First-principles data

bare tetragonal SrTiO3(001), TiO2-ended, ordered monolayer of the phosphonic acid C4H11O3P (R-PO(OH)2 → RPO3H* + H*, R = butyl, H* on a surface anion), coverage 4.95 molecules nm⁻², 3 per surface cell by optB88-vdW on rev-vdW-DF2 geometries (remark: this kind of calculation missed its lab check; such changes were mostly too negative; a proton has passed between the heads, so the equation gives their average form) => work function shift ΔΦ on coating (vacuum-level step, excluding band bending) -0.82 eV
bare RuO2(110), ordered monolayer of the carboxylic acid C7H6O2 (R-COOH → RCOO* + H*, R = phenyl, H* on a surface anion), 5.1 molecules per nm², 2 per cell by r2SCAN+rVV10 on rev-vdW-DF2 geometries (remark: this kind of calculation missed its lab check; r2SCAN+rVV10's magnetism here may be an artefact; such changes were mostly too negative; not every molecule is bonded to the surface; protons moved, so the layer isn't quite the equation's product; without spin, though the layer may be magnetic) => work function difference (coated minus uncoated) -1.65 eV
bare (010) facet of the β polymorph of Ga2O3, ordered monolayer of the amine C18H39N (R-NH2 → RNH2*, R = octadecyl), coverage 2.91 molecules nm⁻², 2 per surface cell by optB88-vdW on rev-vdW-DF2 geometries (remark: this kind of calculation missed its lab check; such changes were mostly too negative; includes a rearrangement of the surface) => work function shift ΔΦ on coating (vacuum-level step, excluding band bending) -1.78 eV
adsorbate-free Cu(100) surface, ordered monolayer of the alcohol C8H18O (R-OH → RO* + ½ H2, R = octyl), coverage 3.94 molecules nm⁻², 1 per surface cell by optB88-vdW on rev-vdW-DF2 geometries (remark: this kind of calculation missed its lab check; such changes were mostly too negative; noisy by about 0.05 eV) => work function difference (coated minus uncoated) -1.47 eV
adsorbate-free Co(0001) surface, ordered monolayer of the phosphonic acid C6H6F9O3P (R-PO(OH)2 → RPO3H* + ½ H2, R = 1H,1H,2H,2H-perfluorohexyl), coverage 2.72 molecules nm⁻², 1 per surface cell by r2SCAN+rVV10 on rev-vdW-DF2 geometries (remark: this kind of calculation missed its lab check; such changes were mostly too negative) => work function difference (coated minus uncoated) -1.20 eV
bare RuAl(110) surface, ordered monolayer of the phosphonic acid C2H7O3P (R-PO(OH)2 → RPO3H* + ½ H2, R = ethyl), coverage 3.99 molecules nm⁻², 1 per surface cell by rev-vdW-DF2 (remark: this kind of calculation missed its lab check; r2SCAN+rVV10's magnetism here may be an artefact; such changes were mostly too negative) => work function difference (coated minus uncoated) -1.18 eV
bare GaN(10-10) surface, ordered monolayer of the carboxylic acid C11H5F17O2 (R-COOH → RCOO* + H*, R = 1H,1H,2H,2H-perfluorodecyl, H* on a surface anion), coverage 2.03 molecules nm⁻², 1 per surface cell by optB88-vdW on rev-vdW-DF2 geometries (remark: this kind of calculation missed its lab check; such changes were mostly too negative) => work function shift ΔΦ on coating (vacuum-level step, excluding band bending) -0.41 eV
bare Rh(111), ordered monolayer of the phosphonic acid C10H6F17O3P (R-PO(OH)2 → RPO3H* + ½ H2, R = 1H,1H,2H,2H-perfluorodecyl), 2.3 molecules per nm², 1 per cell by rev-vdW-DF2 (remark: this kind of calculation missed its lab check; such changes were mostly too negative) => work function difference (coated minus uncoated) -0.52 eV
bare anatase TiO2(101) slab, ordered monolayer of the phosphonic acid C11H23O3P (R-PO(OH)2 → RPO3H* + H*, R = undec-10-enyl, H* on a surface anion), coverage 2.58 molecules nm⁻², 1 per surface cell by r2SCAN+rVV10 on rev-vdW-DF2 geometries (remark: this kind of calculation missed its lab check; such changes were mostly too negative) => work function shift ΔΦ on coating (vacuum-level step, excluding band bending) -1.24 eV
adsorbate-free Pt(111) surface, ordered monolayer of the phosphonic acid C6H7O3P (R-PO(OH)2 → RPO3* + H2, R = phenyl), coverage 4.28 molecules nm⁻², 2 per surface cell by optB88-vdW on rev-vdW-DF2 geometries (remark: this kind of calculation missed its lab check; such changes were mostly too negative; noisy by about 0.05 eV) => work function difference (coated minus uncoated) -1.75 eV
monoclinic HfO2(-111), hydroxylated with 2.3 singly coordinated (terminal) OH and 2.3 bridging OH per nm², ordered monolayer of the silanetriol C4H12O3Si (O-H* + R-Si(OH)3 → O-Si(OH)2R* + H2O, R = butyl), coverage 4.58 molecules nm⁻², 2 per surface cell by r2SCAN+rVV10 on rev-vdW-DF2 geometries (remark: this kind of calculation missed its lab check; such changes were mostly too negative; the silanes aren't cross-linked) => work function shift ΔΦ on coating (vacuum-level step, excluding band bending) -0.98 eV
pristine m-WO3(001), ordered monolayer of the phosphonic acid C11H26NO3P (R-PO(OH)2 → RPO3H* + H*, R = 11-aminoundecyl, H* on a surface anion), coverage 1.84 molecules nm⁻², 1 per surface cell by rev-vdW-DF2 (remark: this kind of calculation missed its lab check; such changes were mostly too negative; protons moved, so the layer isn't quite the equation's product) => work function shift ΔΦ on coating (vacuum-level step, excluding band bending) -1.11 eV
bare AlN(10-10) surface, ordered monolayer of the sulfonic acid C4H10O3S (R-SO3H → RSO3* + H*, R = butyl, H* on a surface anion), coverage 4.32 molecules nm⁻², 2 per surface cell by BEEF-vdW on rev-vdW-DF2 geometries (remark: this kind of calculation missed its lab check; such changes were mostly too negative) => work function shift ΔΦ on coating (vacuum-level step, excluding band bending) -0.11 eV
adsorbate-free Ni(111) surface, ordered monolayer of the phosphonic acid C2H7O3P (R-PO(OH)2 → RPO3H* + ½ H2, R = ethyl), coverage 4.81 molecules nm⁻², 1 per surface cell by BEEF-vdW on rev-vdW-DF2 geometries (remark: this kind of calculation missed its lab check; such changes were mostly too negative) => work function difference (coated minus uncoated) -1.11 eV
adsorbate-free Re(0001) surface, ordered monolayer of the phosphonic acid C4H11O3P (R-PO(OH)2 → RPO3H* + ½ H2, R = butyl), coverage 4.36 molecules nm⁻², 2 per surface cell by rev-vdW-DF2 (remark: this kind of calculation missed its lab check; such changes were mostly too negative) => work function difference (coated minus uncoated) -2.62 eV
adsorbate-free Ta(110) surface, ordered monolayer of the phosphonic acid C4H11O3P (R-PO(OH)2 → RPO3H* + ½ H2, R = butyl), coverage 3.72 molecules nm⁻², 2 per surface cell by rev-vdW-DF2 (remark: this kind of calculation missed its lab check; such changes were mostly too negative) => work function difference (coated minus uncoated) -2.75 eV
bare MgO(100) surface, ordered monolayer of the amine C18H39N (R-NH2 → RNH2*, R = octadecyl), coverage 4.55 molecules nm⁻², 2 per surface cell by optB88-vdW on rev-vdW-DF2 geometries (remark: this kind of calculation missed its lab check; such changes were mostly too negative) => work function shift ΔΦ on coating (vacuum-level step, excluding band bending) -1.53 eV
bare TiN(100) surface, ordered monolayer of the amine C4H11N (R-NH2 → RNH2*, R = butyl), coverage 3.74 molecules nm⁻², 1 per surface cell by rev-vdW-DF2 (remark: this kind of calculation missed its lab check; such changes were mostly too negative; its size may be too small, as electrons can leak through the layer) => work function difference (coated minus uncoated) -1.53 eV
adsorbate-free Au(111) surface, ordered monolayer of the carboxylic acid C13H10O2 (R-COOH → RCOO* + ½ H2, R = biphenyl-4-yl), coverage 4.58 molecules nm⁻², 2 per surface cell by optB88-vdW on rev-vdW-DF2 geometries (remark: this kind of calculation missed its lab check; such changes were mostly too negative; noisy by about 0.05 eV; without the herringbone reconstruction) => work function difference (coated minus uncoated) -1.13 eV
unpassivated θ-TaN(0001), Ta-terminated, ordered monolayer of the carboxylic acid C7H6O2 (R-COOH → RCOO* + ½ H2, R = phenyl), coverage 3.36 molecules nm⁻², 1 per surface cell by r2SCAN+rVV10 on rev-vdW-DF2 geometries (remark: this kind of calculation missed its lab check; such changes were mostly too negative; a carboxylate has bent over, and binds through its carbon too) => work function difference (coated minus uncoated) -2.15 eV
pristine m-ZrO2(001), ordered monolayer of the phosphonic acid C12H27O3P (R-PO(OH)2 → RPO3H* + H*, R = dodecyl, H* on a surface anion), coverage 3.73 molecules nm⁻², 1 per surface cell by r2SCAN+rVV10 on rev-vdW-DF2 geometries (remark: this kind of calculation missed its lab check; such changes were mostly too negative; the surface may rebuild to a lower form; includes a rearrangement of the surface) => work function shift ΔΦ on coating (vacuum-level step, excluding band bending) -1.27 eV
(0001) face of 4H-SiC fully covered with OH, one on each surface Si atom, ordered monolayer of the silanetriol C11H26O4Si (O-H* + R-Si(OH)3 → O-Si(OH)2R* + H2O, R = 11-hydroxyundecyl), coverage 4.07 molecules nm⁻², 1 per surface cell by r2SCAN+rVV10 on rev-vdW-DF2 geometries (remark: this kind of calculation missed its lab check; on the hexagonally stacked one of this polytype's two terraces; such changes were mostly too negative; the silanes aren't cross-linked; the uncoated slab has two close forms, which differ in work function) => work function shift ΔΦ on coating (vacuum-level step, excluding band bending) 0.73 eV
uncoated wurtzite-phase ZnO (10-10), ordered monolayer of the thiol C7H8S (R-SH → RS* + H*, R = benzyl, H* on a surface anion), coverage 2.39 molecules nm⁻², 2 per surface cell by optB88-vdW on rev-vdW-DF2 geometries (remark: this kind of calculation missed its lab check; such changes were mostly too negative) => work function shift ΔΦ on coating (vacuum-level step, excluding band bending) -1.03 eV
uncovered (110) surface of SnO2 with the rutile structure, ordered monolayer of the sulfonic acid C12H26O3S (R-SO3H → RSO3* + H*, R = dodecyl, H* on a surface anion), coverage 2.33 molecules nm⁻², 1 per surface cell by optB88-vdW on rev-vdW-DF2 geometries (remark: this kind of calculation missed its lab check; sensitive to the slab's thickness; such changes were mostly too negative) => work function shift ΔΦ on coating (vacuum-level step, excluding band bending) -1.22 eV
bare Al(111), ordered monolayer of the thiol C18H38S (R-SH → RS* + ½ H2, R = octadecyl), 4.84 molecules per nm², 1 per cell by r2SCAN+rVV10 on rev-vdW-DF2 geometries (remark: this kind of calculation missed its lab check; such changes were mostly too negative; a thicker slab binds a little more weakly) => work function difference (coated minus uncoated) -0.93 eV
bare α-Al2O3(1-102) slab, ordered monolayer of the sulfonic acid C4H10O3S (R-SO3H → RSO3* + H*, R = butyl, H* on a surface anion), coverage 2.74 molecules nm⁻², 2 per surface cell by BEEF-vdW on rev-vdW-DF2 geometries (remark: this kind of calculation missed its lab check; such changes were mostly too negative) => work function shift ΔΦ on coating (vacuum-level step, excluding band bending) -0.27 eV
clean hexagonal La2O3(0001), ordered monolayer of the thiol C4H10S (R-SH → RS* + H*, R = butyl, H* on a surface anion), coverage 3.74 molecules nm⁻², 2 per surface cell by optB88-vdW on rev-vdW-DF2 geometries (remark: this kind of calculation missed its lab check; such changes were mostly too negative; includes a rearrangement of the surface) => work function shift ΔΦ on coating (vacuum-level step, excluding band bending) -0.42 eV
β-Si3N4(0001) with 6.0 OH and 6.0 NH per nm², ordered monolayer of the aminosilane C15H35NOSi (O-H* + R-SiMe2(NMe2) → O-SiMe2R* + HNMe2, R = 11-hydroxyundecyl), 2 molecules per nm², 1 per cell by BEEF-vdW on rev-vdW-DF2 geometries (remark: this kind of calculation missed its lab check; such changes were mostly too negative) => work function shift ΔΦ on coating (vacuum-level step, excluding band bending) -1.56 eV
bare Ti(0001), ordered monolayer of the carboxylic acid C11H5F17O2 (R-COOH → RCOO* + ½ H2, R = 1H,1H,2H,2H-perfluorodecyl), 2.25 molecules per nm², 1 per cell by r2SCAN+rVV10 on rev-vdW-DF2 geometries (remark: this kind of calculation missed its lab check; r2SCAN+rVV10's magnetism here may be an artefact; such changes were mostly too negative; a carboxylate has bent over, and binds through its carbon too; without spin, though the layer may be magnetic) => work function difference (coated minus uncoated) -1.15 eV
bare rutile GeO2(110), ordered monolayer of the carboxylic acid C9H18O2 (R-COOH → RCOO* + H*, R = octyl, H* on a surface anion), 4.2 molecules per nm², 3 per cell by r2SCAN+rVV10 on rev-vdW-DF2 geometries (remark: this kind of calculation missed its lab check; sensitive to the slab's thickness; such changes were mostly too negative; protons moved, so the layer isn't quite the equation's product) => work function shift ΔΦ on coating (vacuum-level step, excluding band bending) -2.55 eV
bare NiAl(110), ordered monolayer of the thiol C6H5F9S (R-SH → RS* + ½ H2, R = 1H,1H,2H,2H-perfluorohexyl), 2.89 molecules per nm², 1 per cell by r2SCAN+rVV10 on rev-vdW-DF2 geometries (remark: this kind of calculation missed its lab check; such changes were mostly too negative) => work function difference (coated minus uncoated) -0.22 eV
bare ZrN(100) surface, ordered monolayer of the thiol C12H26S (R-SH → RS* + ½ H2, R = dodecyl), coverage 4.77 molecules nm⁻², 1 per surface cell by optB88-vdW on rev-vdW-DF2 geometries (remark: this kind of calculation missed its lab check; such changes were mostly too negative; noisy by about 0.05 eV) => work function difference (coated minus uncoated) 0.93 eV